{"compound": "monoclinic Sc4NBrCl4", "space_group": "C2/m", "method": "DFT-r2SCAN", "absorption cross section per unit volume of a small sphere in water from 400 to 700 nm [μm²/μm³]": 29, "absorption cross section per unit volume of a small sphere in water from 700 to 1350 nm [μm²/μm³]": 11}
{"compound": "PbSmCuSe3", "space_group": "Cmcm", "method": "r2SCAN+rVV10", "hole effective mass along [100] [m₀]": 1.2, "hole effective mass along [010] [m₀]": 1.3, "c-axis hole effective mass [m₀]": 2.4}
{"compound": "orthorhombic SrRhO2", "space_group": "Cmcm", "method": "DFT-r2SCAN", "remark": "elastically unstable", "elastic stiffness C11 [GPa]": 170, "elastic stiffness C12 [GPa]": 57.5, "elastic stiffness C13 [GPa]": 21.7, "elastic stiffness C22 [GPa]": 164, "elastic stiffness C23 [GPa]": 51.1, "elastic stiffness C33 [GPa]": 226}
{"compound": "tetragonal BaSeS2", "space_group": "P-421m", "method": "r2SCAN+rVV10", "5p-projected electron count per Ba site in the occupied bands": 6.0, "occupied Ba 5p band centre relative to the VBM [eV]": -12.37, "4p-projected electron count per Se site in the occupied bands": 4.1, "3p-projected electron count per S site in the occupied bands": 4.8, "occupied S 3p band centre relative to the VBM [eV]": -2.42}